We ran PET-MAD-S 1.6 (machine-learned potential) on SnSSe (Imma, no. 74) and found that its volume per atom is 25.3 Å3/atom.

We ran DFT (PBE) on Ge₂Sb₂Te₅ (Cm, no. 8) (remark: doubtful: it includes the strain energy of another functional's geometry) and found that its heat of formation is -0.05 eV per atom. In the lab, Ge2Sb2Te5 (layered tetradymite-like, P-3m1) shows a formation enthalpy of -96.16 kJ/mol, or -0.1107 eV/atom (298 K, silver-saturated, extrapolated from 455-505 K, EMF of galvanic cells).

We ran r2SCAN meta-GGA on the ordered Zr₀.₅Ti₀.₅C (010) surface (Pmmn, no. 59) (9.0 Å film) and found that its E_vac − EF is 4.11 eV.

We ran HSE06 hybrid DFT on antimony at the sulfur position (site 3 of 4) in MgS (P6₃mc, no. 186) (3.12% Sb) and found that its calculated width of the largest electronic gap close to EF is 1.863 eV and its calculated E_gap (HOMO-LUMO) is 0.000 eV.

We ran r2SCAN meta-GGA on V substituting for Ge in GeSi2N4 (I-42d) (1 in 4) (remark: doubtful: it includes the strain energy of another functional's geometry) and found that its substitution energy is -0.95 eV.

We ran DFT (PBEsol) on the (11-20) surface of NiSe (R3m) (19.7 Å film) and found that its E_vac − EF is 4.95 eV.

We ran DFT-LDA on Hg₃S₂Te (P3m1, no. 156) and found that its calculated Eg is 0.00 eV.

We ran DFT (PBE) on Mg3Zn2CdS3Se3 (P31m) (remark: doubtful: it includes the strain energy of another functional's geometry) and found that its energy relative to the composition-weighted average of MgZnSSe and MgCdSSe in their P3m1 forms is -4.865 meV/atom.

We ran WC on the (100) surface of InGa2N3 (Cmc21) (14.9 Å film) and found that its calculated Eg is 1.25 eV.

We ran DFT (PBEsol) on PdAl₂O₄ (Fd3̄m, no. 227) and found that its heat of formation is -2.04 eV per atom.

When ordered Ta₀.₆Nb₀.₄C (R3̄m, no. 166) is calculated with DFT (PBE) (remark: doubtful: it includes the strain energy of another functional's geometry), the heat of formation is -0.67 eV per atom.

When pyrite-type PdSe₂ is calculated with MACE-MPA-0 (machine-learned potential), the heat of formation is -0.28 eV per atom.